First-principles data

1. transition state for diffusion of N into the Si-terminated C49-TiSi2(021) surface, axes a < c < b, the most weakly bound atom of an adsorbed layer of 4.9 N atoms/nm² (4 per cell), with the others left on the surface, between its most stable site up to 2.37 Å deep and that 2.37 to 4.73 Å deep: rev-vdW-DF2 (remark: the real surface would probably be partly covered by its own adatoms) ν⊥(N) (lower of two modes perpendicular to the path, fixed host) 480 cm⁻¹, ν⊥(N) (higher of two modes perpendicular to the path, fixed host) 623 cm⁻¹
2. EtSH adsorbed on bare zinc-blende ZnS(110), non-dissociative adsorption, θ = 0.82 nm⁻²: r²SCAN+rVV10 minimum S-Zn distance between adsorbate S and surface Zn 2.44 Å
3. gaseous GaI2, name: gallium diiodide: binary-encounter-Bethe (BEB) theory on G0W0 levels//ωB97X-D3(BJ) (remark: this method missed its lab check) peak total electron-impact ionisation cross-section 14.5 Å²
4. CH3CH(CH3)NCHCHNC(CH2)CH3* dissociation to CH3CH(CH3)NCH* and CH3C(CH2)NCH* on the mixed Ni/Si termination of NiSi(010) (b < a < c setting): optB88-vdW//rev-vdW-DF2 (remark: the same calculation in rev-vdW-DF2 missed its lab check; the saddle has no imaginary mode on a rigid slab) barrier height from the adsorbed reactant to the transition state 1.39 eV, apparent activation energy relative to the gas-phase reactant -2.76 eV
5. monoclinic HfO2 in P21/c, Si on Hf's site next to Si on Hf's site, charge +1, spin 1/2, about C1 symmetry, nucleus: O with 3 Hf at 2.06 to 2.18 Å, 2.56 Å from the atom with the most spin: PBEsol on HSE06 geometries isotropic hyperfine interaction with the oxygen-17 nucleus -5.35 MHz, uniaxial hyperfine constant b of the oxygen-17 nucleus (A∥ = a + 2b) -3.29 MHz, CQ(¹⁷O) -1.11 MHz, site spin magnetisation (Voronoi-cell integration) 0.020 electrons
6. non-crystalline In-Zn oxide of metal composition In:Zn = 5:1, In atom (bonded to 6 O; 3.11 Å from the defect) at interstitial H (charge -1; as H on metal; nearest metals In at 1.7 Å, In at 2.5 Å, In at 3.1 Å, In at 3.3 Å and In at 3.4 Å): r²SCAN (remark: not checked against measurements; a learned potential made the glass; usually not the lowest form at this charge; includes a lasting rearrangement of the glass; without the cell's charged background, about 0.2 eV higher per unit of positive charge; with the core hole its sign may differ) In 1s binding energy shift in the initial-state approximation, relative to the In mean in the pristine film -0.06 eV, initial-state ΔBE(In 1s) vs. the same atom without the defect 0.08 eV
7. w-aluminum nitride, B–Sc defect pair (BAl–ScAl), charge +1, spin 1/2, about Cs symmetry, nucleus: N with 1 B at 1.48 Å, 2 Al at 1.93 Å and 1 Sc at 2.12 Å, 3.25 Å from the atom with the most spin: r²SCAN on HSE06 geometries (remark: in a test radical the isotropic part was over 25% off the all-electron value) ¹⁴N Fermi contact hyperfine constant 2.00 MHz, ¹⁴N dipolar HFCC A_dip (A∥ = A_iso + 2A_dip) 1.49 MHz
8. Si(111) with a full monolayer of OH groups in on-top sites, band of the Si-O stretch of OH bonded to Si (the higher in wavenumber of 2 such; one mode per cell) at the reacting site before the step O-H* + HfCl4 → O-HfCl3* + HCl, cell covering 1.2 square nanometres: GGA-PBEsol (remark: an idealized termination) harmonic normal-mode frequency 832 cm⁻¹
9. Ta(CH3)3Cl2* → Ta(CH2)(CH3)2Cl2* + H* step on Si-terminated TaSi2(10-12) at a N(CH3)2 precoverage of 3.9 nm⁻², 1.53 nm² of surface per periodic cell: optB88-vdW//rev-vdW-DF2 (remark: the same calculation in rev-vdW-DF2 missed its lab check on clean surfaces' barriers; the surface itself rearranges; the layer rearranges into a higher form than its reference, and a lower one may exist; getting through the layer probably has a higher barrier; it binds differently on the clean surface) change in apparent activation energy relative to the clean surface, both measured from the gas phase 1.80 eV
10. 4H-silicon carbide in P63mc, no. 186, C–Cl defect pair (CSi–ClC), 4H polytype, charge +2, spin 1/2, on the hexagonal site of Si and the quasi-cubic site of C, about Cs symmetry, nucleus: Cl with 3 Si at 2.22 to 2.27 Å and 1 C at 2.53 Å, part of the defect, 2.53 Å from the atom with the most spin: PBEsol on HSE06 geometries ³⁵Cl nuclear quadrupole coupling constant e²qQ/h 24.3 MHz, site spin magnetisation (Voronoi-cell integration) 0.021 electrons
11. gas-phase ligand-exchange reaction SiHBr3 + SiH4 → SiH2Br2 + SiH3Br: ωB97X-D3(BJ) entropy change from separated reactants to the transition state on the singlet potential energy surface at 298 K and 1 bar -130.4 J/(mol K), ZPE(TS) − ΣZPE(isolated reactants) for the singlet path 5.2 kJ/mol
12. β-Si3N4(0001) with respective NH2 and NH surface densities of 6.0 and 6.0 nm⁻², reaction N-H* + TiCp(NMe2)3 → N-Ti(C5H5)(NMe2)2* + HNMe2 (first ligand exchange), calculated in a cell of 1.50 square nanometers: r²SCAN+rVV10 (remark: not checked against measurements; includes a rearrangement after desorption) desorption energy of the gas-phase product -0.59 eV
13. the reaction CH3OH* → CH3O* + H* on Ru(0001) precovered with 2.9 PF3 per nm², 1.02 nm² cell: RPBE//rev-vdW-DF2 barrier height from the adsorbed reactant to the transition state 1.05 eV, activation barrier for the back reaction starting from separately adsorbed products 1.37 eV, change in apparent activation energy relative to the clean surface, both measured from the gas phase 0.13 eV
14. Mo(acac)3(ads) → Mo(acac)2(ads) + acac(ads) on acac-precovered Mo(110) (1.1 acac/nm²), 1.75 nm² cell, acac: acetylacetonate: harmonic transition-state theory on RPBE//rev-vdW-DF2 (remark: the layer rearranges into a higher form than its reference, and a lower one may exist; the barrier may be far too high, as the path may not begin at the reactant's lowest pose; close to its periodic image, so may depend on the cell's size; the search may have missed a lower arrangement of the layer; no saddle, and the path may rise further; may be too fast, as any rise to the separated fragments isn't counted) log10 of the forward rate coefficient in s⁻¹ at 200 °C 7.3, log10 of the forward rate coefficient in s⁻¹ at 300 °C 8.4, log10 of the forward rate coefficient in s⁻¹ at 400 °C 9.1
15. gaseous cyclo[CH2CH2CHCHCHCHCHCH]: PBE0-D3(BJ) smallest C-H internuclear separation 1.080 Å, maximum carbon–hydrogen bond distance 1.09 Å, d_min(C-C) 1.340 Å, longest C–C bond distance 1.58 Å
16. adsorbed Cl adatom on a free-standing single puckered layer of GeSe: dielectric-dependent range-separated hybrid r²SCAN q at EF = E_VBM + Eg/2 -1 e, highest thermodynamically stable charge state 1 e, lowest stable charge state -1 e
17. wurtzite GaN in P63mc, P on N's site next to P on N's site, charge +2, Cs symmetry, local vibrational mode: the highest of 4, mainly a stretch of Ga-P, in a phonon gap: PBEsol at r²SCAN's lattice (remark: its lab check passed, but had no case like this) mode frequency (harmonic) 467 cm⁻¹
18. ferroelectric lithium niobate, interstitial Fe (Fe_i): DD-RSH-CAM (remark: the guest may have taken a host atom's site; this charge state isn't settled) shortest Fe–O separation, defect charge +4 1.96 Å, shortest Fe–O separation, defect charge +3 1.98 Å, shortest Fe–O separation, defect charge +2 2.06 Å, shortest Fe–O separation, defect charge +1 2.03 Å, shortest Fe–O separation, defect charge 0 2.04 Å
19. Co substitution for Al at the coincidence-lattice interface between RuAl(110) and O-terminated α-quartz SiO2(0001), areal solute density 1/1.26 nm⁻², commensurate 10:6 surface cells, θ = 0°, ε(SiO2) = 1.1%, -1%: r²SCAN (remark: not checked against measurements; an idealized interface, with no sites tried inside the SiO2; the partner has distorted; the host has moments that may be an artifact; the interface was relaxed in a higher electronic state; may depend strongly on the coverage; the conductor would break within itself first; the fracture surfaces are metastable; the bare oxygen-rich face may have a lower form) E_seg^FS, substitutional solute from bulk RuAl to the RuAl fracture surface (negative = bound) -0.43 eV
20. substitutional W on the Sc sublattice at the Σ11 (113)[1-10] symmetric tilt boundary in L12 Al3Sc, segregant areal density 1.81 nm^-2: r²SCAN + Landauer transport (remark: this method missed its lab check on pure metals' clean boundaries; may not be converged) impurity-induced excess boundary resistance (resistance × area) -0.17 fΩ m², areal resistance 1.56 fΩ m², average probability of electron reflection 47.3 %, specific Landauer conductance (per unit area) 0.3020 ×10¹⁵ S/m²
21. isolated Co adatom on strained Al(111) (in-plane εxx = εyy = −3%): r²SCAN+rVV10 (remark: functionals disagree on its spin) distance to the closest Al atom at the transition state for the easiest surface hop 2.38 Å, adatom z coordinate at the saddle point of the easiest hop, with the clean surface's topmost atom at z = 0 1.72 Å, q_Bader at the saddle point of the easiest hop -1.26 e, unsigned Hirshfeld spin moment of the adatom in the transition state for the easiest hop 1.90 μB
22. ferroelectric orthorhombic (Pca2_1) Hf0.5Zr0.5O2 with 1.56% uncompensated oxygen vacancies (per O site), (111) film, -2% biaxial strain, one Hf16Zr16O63 SQS, lowest-barrier unconstrained switching path found, 32 f.u.: r²SCAN+rVV10 volume per cation site at the transition state 32.83 Å³, calculated band gap Eg (at the transition state) 1.93 eV
23. InAl7N8 in Cm, Ce on In's site, an ordered alloy: r²SCAN (remark: this charge state isn't settled) QTAIM charge of the Ce atom with the defect in the +2 charge state 2.03 e
24. rutile titanium dioxide in P42/mnm, no. 136, Fe on the Ti site (FeTi), total magnetization (μB): 5 for q = -1, 4 for q = -2: HSE (remark: depends on the cell's size; such values missed their lab check) Franck–Condon shift dFC in charge state -1, from the geometry of charge state -2 0.87 eV, SHR in charge state -1, from the geometry of charge state -2 26, effective phonon energy ħΩ in charge state -1, along the -1/-2 configuration coordinate 27 meV, Franck–Condon shift dFC in charge state -2, from the geometry of charge state -1 0.82 eV, SHR in charge state -2, from the geometry of charge state -1 25, effective phonon energy ħΩ in charge state -2, along the -1/-2 configuration coordinate 25 meV